Q: What does r2SCAN + SOC give for rhombohedral Ag1 Cl1 O2 Sr2 (R-3m)?
A: The spin splitting of the valence band is 0.00 meV, the valence-band spin-splitting constant is 0.00 eV Å, the conduction band spin-splitting energy is 0.00 meV and the SOC-induced spin-splitting parameter α (conduction band) is 0.00 eV Å.